hexagonal Mn₂P (manganese phosphide) (space group P6̄2m, #189), (101̄0) face, 5.2 Å thick / DFT (PBEsol) / density of states N(E) averaged over approximately EF ± 0.2 eV 0.817 states/eV per atom / spin polarization near EF -4.97 % / largest atomic spin magnetic moment 2.526 μB
orthorhombic HfTiSi₂ (hafnium titanium silicide) (space group Pmc2₁, #26), (010) face, 15.4 Å thick / DFT (PBE) / density of states N(E) averaged over approximately EF ± 0.2 eV 0.627 states/eV per atom
trigonal HfSeTe (space group P3m1, #156), 2D form, number of layers: 1 / rev-vdW-DF2 / density of states N(E) averaged over approximately EF ± 0.2 eV 0.162 states/eV per atom
δ-WN (112̄0) (space group P6̄m2, #187), 8.5 Å thick / DFT (PBE) / density of states N(E) averaged over approximately EF ± 0.2 eV 0.512 states/eV per atom
D022 VAl3 (space group I4/mmm), (100) surface, 3.8 Å film / vdW-DF / density of states N(E) averaged over approximately EF ± 0.2 eV 0.765 states/eV per atom / spin polarization near EF -0.84 % / largest atomic spin magnetic moment 1.573 μB
tetragonal TiCoNiSi₂ (titanium cobalt nickel silicide) (space group I4̄m2, #119) / DFT-LDA / density of states N(E) averaged over approximately EF ± 0.2 eV 0.761 states/eV per atom
orthorhombic PtNiSi₂ (platinum nickel silicide) (space group Pmn2₁, #31), (100) face, 5.2 Å thick / DFT (PBE) / density of states N(E) averaged over approximately EF ± 0.2 eV 0.447 states/eV per atom
tetragonal Cu₂AlN₂I (space group I4̄m2, #119) / DFT (PBE) / density of states N(E) averaged over approximately EF ± 0.2 eV 0.255 states/eV per atom
orthorhombic Ti₃Sn (001), 4.7 Å thick / DFT (PBE) / density of states N(E) averaged over approximately EF ± 0.2 eV 1.997 states/eV per atom
orthorhombic WGeSi (space group Cmcm, #63) / DFT (PBEsol) / density of states N(E) averaged over approximately EF ± 0.2 eV 0.169 states/eV per atom
trigonal Ta₆C₂N (112̄0) (space group P312, #149), 5.4 Å thick / DFT (r2SCAN) / density of states N(E) averaged over approximately EF ± 0.2 eV 0.721 states/eV per atom
monoclinic CoNiGeSi (space group P2₁, #4) / DFT-LDA / density of states N(E) averaged over approximately EF ± 0.2 eV 0.479 states/eV per atom
tetragonal CoNi₂Cu₂ intermetallic (space group I4/mmm, #139), (110) face, 7.0 Å thick / optB88-vdW / density of states N(E) averaged over approximately EF ± 0.2 eV 0.945 states/eV per atom / spin polarization near EF -65.06 % / largest atomic spin magnetic moment 1.821 μB
Ta2BP (space group R-3m), (11-20) surface, 5.0 Å film / DFT (PBE) / density of states N(E) averaged over approximately EF ± 0.2 eV 0.586 states/eV per atom
orthorhombic PdNiGe (palladium nickel germanide) (space group Amm2, #38), (010) face, 11.1 Å thick / DFT (r2SCAN) / density of states N(E) averaged over approximately EF ± 0.2 eV 0.370 states/eV per atom
CsCl-type CoAl / DFT (PBEsol) / density of states N(E) averaged over approximately EF ± 0.2 eV 0.439 states/eV per atom / Fermi velocity averaged over the Fermi surface 3.139 10⁵ m/s